compound  case  method  remark  result
amorphous Si4O5N2  one NO molecule, at one cell's bottleneck, in a ring of 7 Si, 2 N and 5 O atoms, centred 1.81 Å from the nearest atom of the undisturbed glass, closest contact N to O 2.17 Å  r2SCAN+rVV10  not checked against measurements; a learned potential made the glass; the search can miss sites where the gas takes an electron or reacts  barrier to permeation (highest point of the easiest path through the glass, relative to the free gas) 2.05 eV; barrier to diffusion (highest point of the easiest path through the glass, relative to the lowest site) 2.38 eV; zero-point correction to the barrier to permeation 0.07 eV
a-Si:H supercell of composition H₁₂Si₁₀₈ (hydrogen atomic fraction 10%)  one CO molecule  rev-vdW-DF2 on r2SCAN+rVV10 geometries  not checked against measurements; a learned potential made the glass; for the intact gas, which may also react with the glass; may be too low, as a cell with no path isn't counted; in some cells the gas is partly an ion, which semilocal DFT favours  barrier to permeation (highest point of the easiest path through the glass, relative to the free gas, median over 2 cells) 1.75 eV; barrier to diffusion (highest point of the easiest path through the glass, relative to the lowest site, median over 2 cells) 1.66 eV